Computed values

Crystal	Space group	System	Functional	Result	experiment
Pt5S4	P2_1/c, no. 14	-	GFN1-xTB (tight binding)	frequency of the lowest Γ-point optical mode (negative values denote imaginary frequencies) 38.94 cm⁻¹	-
Lu4S5O	Cm, no. 8	-	MACE-MPA-0+D3(BJ) (machine-learned potential)	frequency of the lowest Γ-point optical mode (negative values denote imaginary frequencies) 58.04 cm⁻¹	-
dhcp Al	-	+1% isotropic strain within the (0001) plane	GGA-PBEsol	frequency of the lowest Γ-point optical mode (negative values denote imaginary frequencies) 87.65 cm⁻¹	-
SbNbO4	Pna2_1, no. 33	-1% isotropic strain within the (001) plane	GGA-PBEsol	frequency of the lowest Γ-point optical mode (negative values denote imaginary frequencies) 51.03 cm⁻¹; direction-averaged optical dielectric constant 6.495; directionally averaged long-wavelength refractive index 2.548	unstrained SbNbO4 (stibiocolumbite, Pna21): refractive index = 2.46 (at 589 nm, greatest principal value)
GaInS2	P6_3mc, no. 186	-	SevenNet-l3i5+D3(BJ) (machine-learned potential)	frequency of the lowest Γ-point optical mode (negative values denote imaginary frequencies) 17.95 cm⁻¹	-
Al3PAsSb	Imm2, no. 44	-	PET-MAD-S 1.6 (machine-learned potential)	frequency of the lowest Γ-point optical mode (negative values denote imaginary frequencies) 76.70 cm⁻¹	-
PtNa2O2	Immm, no. 71	+1% uniaxial strain parallel to [001]	r²SCAN	frequency of the lowest Γ-point optical mode (negative values denote imaginary frequencies) 134.0 cm⁻¹; direction-averaged optical dielectric constant 4.133; directionally averaged long-wavelength refractive index 2.033	-
rock-salt LaP	Fm-3m	-2.4% biaxial strain in the (001) plane	PET-OMat-S (machine-learned potential)	frequency of the lowest Γ-point optical mode (negative values denote imaginary frequencies) 100.4 cm⁻¹	-